Computed values

Task: estimate the SG4 result for the (110) tetragonal Ni2TaMg surface (P4/mmm) (8.7 Å film) (remark: doubtful: it includes the strain energy of another functional's geometry).
Answer: surface energy σ 1.9 J m-2

Task: estimate the DFT-PBEsol result for the (010) orthorhombic-II hafnium(IV) oxide surface (8.2 Å film).
Answer: surface energy σ 1.5 J m-2

Task: estimate the PET-OMat-S (machine-learned potential) result for the (110) surface of pyrite-type GeN2 (Pa-3) (5.0 Å film).
Answer: surface energy σ 1.9 J m-2

Task: estimate the DFT (LDA) result for the (110) tetragonal BaGeAs2 surface (I-42d) (13.2 Å film) (remark: doubtful: it includes the strain energy of another functional's geometry).
Answer: surface energy σ 0.5 J m-2